Calculated properties

We ran PBEsol on Zn substituting for Ca in LiCa<sub>3</sub>SbO<sub>6</sub> (R-3c) (1 of 12 replaced) and found that its ΔE<sub>sub</sub> is 4.17 eV. We ran r²SCAN+rVV10+SOC on Ga substituting for Ge (site 2 of 4) in La<sub>2</sub>NiCuGe<sub>4</sub> (C2) (1 of 16 replaced) (remark: doubtful: it includes the strain energy of another functional's geometry) and found that its ΔE<sub>sub</sub> is 0.17 eV.